DFT results

GGA-PBEsol run on Cd2Ta2O7 (space group Fd-3m) (remark: doubtful) finished: hole mass (harmonic mean over directions) = 1.637 m_e
GFN1-xTB (tight binding) run on ordered W₀.₅Mo₀.₅S₁.₅Se₀.₅ (space group Cm, monoclinic), -1% biaxial strain in the (100) plane finished: hole mass (harmonic mean over directions) = 1.551 m_e